According to DFT-LDA, MgAl₂Si₂ in P3̄m1 has a density of states within about 0.2 eV of the Fermi level of 0.191 states/eV per atom.

According to optB88-vdW, La₃YBi₄ in Cmmm has a density of states within about 0.2 eV of the Fermi level of 0.129 states/eV per atom.

According to hybrid DFT (HSE06), 1T-PdSe₂ (-1% [0001] uniaxial strain) has a density of states within about 0.2 eV of the Fermi level of 0.298 states/eV per atom, a mean Fermi velocity of 5.204 10⁵ m/s, an energy relative to the unstrained cell of 0.377 meV/atom and a uniaxial stress, positive in tension of -0.222 GPa.

At the r²SCAN+SOC level, Ir₂Cu₂Pd in R3̄m shows a density of states within about 0.2 eV of the Fermi level of 0.740 states/eV per atom.

According to DFT (r2SCAN), Ti3MnFe2 in P4/mmm (at 4 GPa) has a density of states within about 0.2 eV of the Fermi level of 0.408 states/eV per atom, a spin polarisation near the Fermi level of -53.34 % and a largest spin moment on one atom of 1.247 μB.

According to SCAN+rVV10, SiPb in Ibam (same cell size and shape as SiSn) (remark: doubtful) has a density of states within about 0.2 eV of the Fermi level of 0.477 states/eV per atom.

At the vdW-DF-cx level, 1T-TaTe₂ in P3̄m1 shows a density of states within about 0.2 eV of the Fermi level of 0.605 states/eV per atom and a mean Fermi velocity of 5.197 10⁵ m/s.

At the DFT (PBEsol) level, ReNi₂ in Cmcm shows a density of states within about 0.2 eV of the Fermi level of 0.745 states/eV per atom.

According to optB88-vdW, ordered ZrTa₀.₅Nb₀.₅Ge in Immm ((001) biaxial strain, ε = +3%) has a density of states within about 0.2 eV of the Fermi level of 0.548 states/eV per atom, an energy relative to the unstrained cell of 29.91 meV/atom and a mean in-plane stress, positive in tension of 7.940 GPa.

According to DFT (r2SCAN), LaCo2In2B in P4/mmm has a density of states within about 0.2 eV of the Fermi level of 0.379 states/eV per atom, a spin polarisation near the Fermi level of 33.01 % and a largest spin moment on one atom of 1.092 μB.

At the PBEsol+SOC level, Sn3Se4Te2 in P-3m1 (on the lattice of Pt3Se4Te2) shows a density of states within about 0.2 eV of the Fermi level of 0.328 states/eV per atom.

According to DFT (r2SCAN), Ba₂Pt₃ in R3̄m has a density of states within about 0.2 eV of the Fermi level of 0.413 states/eV per atom.